Crystal; Space group; System; Method; Volume [Å³/atom]
Hf2CuLaO6; P4/mmm; -; CHGNet 0.3.0 (machine-learned potential); 13.7
Mo3NbS7Se; Pm; -1.5% biaxial strain in the (001) plane; r2SCAN+D3(BJ); 18.0
SbB2As3; P-6m2; -; optB88-vdW; 22.6
ordered Mg0.5Zn0.5Ga0.5Al1.5O4; R3m; +0.8% biaxial strain in the (0001) plane; PBEsol; 9.8